Crystal  Symmetry  Theory  Remark  net magnetization [μB/atom]
Sn3As2  R-3m  optB86b-vdW  -  0.00
Zn$_5$Ga$_4$Al  P4/mmm  r2SCAN  -  0.00
Ta$_4$GeSi$_7$  C2  PBEsol  -  0.00
WS$_4$  Ibam  r2SCAN+rVV10  -  0.00
BiCdIn$_2$O$_6$  R3  r2SCAN  the magnetic order is undecided  0.07
LuTaO$_4$  I4$_1$/a  r2SCAN  -  0.00
Bi$_6$CdTe$_4$  P$\bar{3}$m1  r2SCAN+rVV10  -  0.00
FeMoO3  R-3  r2SCANh  -  0.00
CuAu$_2$TaTe$_4$  P$\bar{4}$2c  r2SCAN  -  0.00
BaSnS  P4/nmm  r2SCAN+rVV10  -  0.00
Sn$_3$Ge$_4$Si  R3m  r2SCAN+rVV10  -  0.00
AcTa$_2$O$_6$  Cmcm  r2SCAN+rVV10  -  0.00
Li$_4$SnC$_4$  P$\bar{3}$m1  r2SCAN  -  0.00
Ca$_2$ZrN$_2$  P$\bar{3}$m1  r2SCAN  -  0.00
Cs$_5$SnP$_3$  P2$_1$/c  r2SCAN+rVV10  -  0.00
AgNbMo2Te6  P63/mcm  r2SCAN+rVV10  -  0.00
BaPt$_2$Cu  R$\bar{3}$m  r2SCAN  -  0.00
TaReTe  F$\bar{4}$3m  r2SCAN  -  0.00
Li2Cu5S5  C2  r2SCAN  -  0.00
LiAlTe$_2$  I$\bar{4}$2d  r2SCAN+rVV10  -  0.00
Rb$_4$Sr$_{28}$Sn$_{11}$Bi$_{28}$  P23  r2SCAN+rVV10  -  0.00
titanite-type CaGe2O5  C2/c  r2SCAN+rVV10  -  0.00
WCoB  Pnma  PBEsol  -  0.00
ZnAlB$_6$  Cmce  r2SCAN  -  0.00
Sr2Mg4InGa3N8  P2/m  r2SCAN  -  0.00
Sc$_2$Mg$_3$N  P$\bar{3}$m1  r2SCAN  -  0.00
FeGaN$_2$  I$\bar{4}$2d  r2SCAN+rVV10  -  0.00
Tl$_2$GeS$_4$  C2/m  r2SCAN+rVV10  -  0.00
Rb$_4$NaGaP$_2$  Ibam  r2SCAN  -  0.00
GeOF$_2$  P3$_1$21  HSE06  -  0.00
Rb$_2$K$_2$CuCdSnAs  Pmma  r2SCAN  -  0.00
HfZrAl$_6$  I4/mmm  r2SCAN  -  0.00